Simulation summary

Sc₆Te₃S₂ in C2 / optB88-vdW / volume per atom 23.6 Å3/atom
HfTa₄CN₃ in Cm / r2SCAN meta-GGA / volume per atom 11.9 Å3/atom